* As$_{3}$Ga$_{3}$HgSe$_{2}$Zn (R3m): r2SCAN+rVV10 ρ$_{calc}$ 6.04 g cm⁻³, energy above the lowest-energy combination of other phases 30 meV/atom, cohesive energy per atom 3.07 eV/atom
* CaCoSc2SbI4 (R3m), compare: mixture: PBEsol against the same mixture relaxed again PBEsol energy relative to the mixture of competing phases -19 meV/atom
* Al$_{18}$AsN$_{17}$ (Pmc2$_{1}$): HSE06 hybrid DFT theoretical E$_{gap}$ 3.34 eV
* BaGeN$_{8}$Si$_{5}$ (Cm), anion: N: HSE06 hybrid DFT hydrolysis reaction energy ΔE for NH$_{3}$ generation -1.49 eV per H₂O
* LuN$_{4}$Zr$_{3}$ (Pm-3m): r2SCAN meta-GGA theoretical E$_{gap}$ 0.00 eV
* Er$_{3}$GaGe$_{2}$Ru$_{2}$(100) surface (C2/m): RPBE RPBE adsorption energy of N -0.53 eV
* Ca6IrGa2 (P-62m), (11-20) surface: r2SCAN meta-GGA specific surface energy 0.60 J m⁻²
* wurtzite AlAs (P6$_{3}$mc): r2SCAN+rVV10 B$_{0}$ 77 GPa [measured: AlAs (zincblende, F-43m): bulk modulus = 77 GPa]
* HfN$_{6}$W$_{3}$ (P6$_{3}$/mcm), face: (0 0 1), rich: N: r2SCAN meta-GGA surface formation energy of the most stable termination of the (001) facet at the upper limit of the nitrogen chemical potential 2.05 J m⁻²
* CN$_{4}$Ta$_{5}$ (Amm2): r2SCAN meta-GGA largest atomic magnetic moment 0.03 Bohr magnetons, saturation magnetic polarisation J$_{s}$ 0.03 T, absolute spin polarisation at the Fermi level 9 %
* Be2CO4 (R-3): r2SCAN meta-GGA hole self-trapping energy 0.96 eV, self-trapped hole level depth 2.52 eV
* C$_{2}$N$_{4}$Sn (Pbcn): r2SCAN+rVV10 elastic shear modulus 21 GPa, Young's modulus E 55 GPa
* AlBe$_{3}$Cu$_{3}$SiTe$_{8}$ (P-4): r2SCAN+rVV10 ρ$_{calc}$ 5.44 g cm⁻³, energy above the lowest-energy combination of other phases 17 meV/atom, cohesive energy per atom 3.59 eV/atom
* GeSc$_{2}$Se$_{4}$ (Fd-3m): derived from HSE06, and from the study of doping limits (r2SCAN+rVV10, against HSE06's band edges) energy difference between the n-type and p-type doping limits 0.50 eV
* MoO$_{6}$Y$_{3}$ (R-3): r2SCAN+U V/N 14.2 Å³ per atom
* LuMoO$_{12}$P$_{3}$ (R3c): r2SCAN meta-GGA B$_{0}$ 87 GPa
* CsH$_{3}$O$_{4}$Ti (R-3m): HSE06 hybrid DFT theoretical minimum direct energy gap 6.51 eV, theoretical E$_{g}$ (with SOC) 6.49 eV, ρ$_{calc}$ 2.93 g cm⁻³, energy above the lowest-energy combination of other phases 23 meV/atom
* AlGaTaZn (Pmmm): r2SCAN meta-GGA V/N 15.2 Å³ per atom
* La3Sc2Ga3O12 (Ia-3d): r2SCAN meta-GGA net magnetic moment μ 0.00 μ_B/atom
* NaPSn (P-3m1): r2SCAN+rVV10 ΔE$_{f}$ -0.38 eV/atom
* Zn3Re4Si5O6N10 (Cm), no spin: r2SCAN meta-GGA ρ$_{calc}$ 7.94 g cm⁻³, cohesive energy per atom 5.54 eV/atom
* Ti2PbB2 (P-6m2): DFT (PBEsol) ΔE$_{f}$ -0.71 eV/atom
* CsK2SnBS5 (C2/c): r2SCAN+rVV10 elongation of the Wulff polyhedron 1.12, Wulff shape flatness 1.03, fractional area of the dominant set of symmetry-equivalent faces on the Wulff polyhedron 32 %, weighted surface energy of the Wulff shape 0.25 J m⁻², formation energy of a 5 nm nanoparticle -1.005 eV/atom, equilibrium crystal shape (ECS) sphericity Ψ 0.87
* CaMg$_{3}$Se$_{4}$ (P-3m1): r2SCAN meta-GGA V/N 21.8 Å³ per atom